Y3Ag3PbSi2 (space group P-6)
functional: r²SCAN
remark: doubtful: the average over energy may be far from the value at the Fermi level itself, and can even change the other way
DOS near E_F (about ±0.4 eV): 0.182 states/eV per atom

tetragonal TiTaNb2C4(110) surface (space group P4mm), film thickness 11.1 Å
functional: r²SCAN
average nearest-neighbour interatomic distance: 2.141 Å
z_max − z_min of the slab's atomic positions: 9.057 Å
smallest interatomic separation: 2.068 Å